W2Mo3S3Se7 (Cm), sheet, 2 layers | rVV10 | calculated minimum direct energy gap 1.297 eV
ordered Ba0.5Sr0.5ZrO3 (I-42m) | HSE06@PBE | calculated minimum direct energy gap 5.340 eV
beta-Ge3N4 (P63/m) | r²SCAN | calculated minimum direct energy gap 2.682 eV
Sn3S2Se4 (Cm) | PBEsol+D3 | calculated minimum direct energy gap 0.602 eV